Computed values

Calculations on a defect pair of gallium substituting for aluminum and an oxygen vacancy in θ-Al2O3 [C2/m] (charge -1, spin 1/2, on the Al site with 4 O at a mean 1.77 Å and the O site with 3 Al at a mean 1.79 Å, about C1 symmetry, nucleus: Al with 3 O at 1.81 to 1.88 Å and 1 Ga at 2.42 Å, 2.99 Å from the atom with the most spin) with PBEsol on HSE06 geometries (remark: the isotropic part lacks core polarization) yield an isotropic component of the aluminum-27 hyperfine interaction of 18.8 MHz and a ²⁷Al anisotropic hyperfine constant b (A∥ = a + 2b) of 15.7 MHz.